Task: estimate the r2SCAN with HSE06 band edges result for Pd<sub>3</sub>B in contact with Si(110) (remark: this method failed its lab check).
Answer: electron barrier 0.59 eV and hole barrier 0.53 eV